Formula	Space group	Case	Theory	Remark	Result
Sr3Ti2O6	I4/mmm	-	TM	doubtful: it includes the strain energy of another functional's geometry	ΔH<sub>f</sub> -3.01 eV atom⁻¹
Fe<sub>6</sub>GaSi	P4/mmm	point defect Os<sub>Fe</sub> (site 2 of 3), 8.33% Os substitution	r2SCAN	-	electronic density of states near the Fermi level (within about 0.4 eV) 0.728 states/eV per atom; DOS spin polarization near E<sub>F</sub> -39.37 %; total spin magnetic moment of the cell 25.59 μB; largest atomic spin magnetic moment 2.610 μB